Computed values

We ran DFT (r2SCAN) on AuF<sub>5</sub>Rb<sub>2</sub> (space group P4/mmm) (remark: doubtful) and found that its hole effective mass m<sub>h</sub>* harmonically averaged over directions is 1.096 m0.